DFT results

HSE06 gives an O vacancy with added N near the interface of amorphous SiO2 on amorphous InGaZnO4 (model 2) (6.6 Å into the amorphous InGaZnO4 from interface 1) (remark: one site in one model; a metastable level; the glass itself may hold the carrier; includes a wider rearrangement of the stack; an unsure charge correction; this method missed its lab check) a (+4/+3) charge transition level above the a-InGaZnO4 VBM of 2.36 eV.